Calculated properties

DFT (PBEsol) gives a neutral vacant nickel site in Pt2Mo-type Ni$_{2}$V (27-atom cell, Ni-rich) a formation energy of 2.28 eV. DFT (r2SCAN) predicts that a neutral vacant niobium site (site 2 of 4) in CN$_{4}$Nb$_{4}$W (No. 156) (40-atom cell) has an avg. 1NN radial relaxation around the defect (+ outward, − inward) of 0.081 Å and a displacement d$_{max}$ of the most displaced host atom of 0.237 Å. DFT (PBEsol) predicts that the (110) surface plane of GeSiTi (No. 22) (4.2 Å film) has a workfunction of 3.83 eV. PBEsol+D3(BJ) gives ordered InTe$_{0.5}$Se$_{0.25}$S$_{0.25}$ (No. 6) (remark: doubtful: it includes the strain energy of another functional's geometry) a ΔE$_{f}$ of -0.32 eV/atom. mBJ gives ordered Sc$_{1.5}$Al$_{1.5}$BN$_{4}$ (No. 6) a conduction-band effective mass of 0.49 m₀. PBE+D3(BJ) gives SSeTi (No. 187) a density of states N(E) averaged over approximately E$_{F}$ ± 0.4 eV of 0.448 states/eV per atom. r2SCAN+rVV10 predicts that a neutral vacant tin site in Se$_{4}$SnTa (No. 164) (24-atom cell, from the pure elements) (remark: doubtful: it includes the strain energy of another functional's geometry) has a formation energy of 3.94 eV. Experiment gives ZrO2 (phase not stated) an electron affinity of 2.5 eV. DFT-LDA gives the (100) surface plane of t-zirconium(IV) oxide (5.3 Å film) a conduction band minimum below the vacuum level of 2.34 eV.